Computed values

GGA-PBEsol predicts that Rh5Ta3 (No. 65) ((001) plane strained biaxially by +1.6%) (remark: without LO-TO splitting) has a highest phonon wavenumber at q = 0 (without LO–TO splitting) of 208 cm^-1.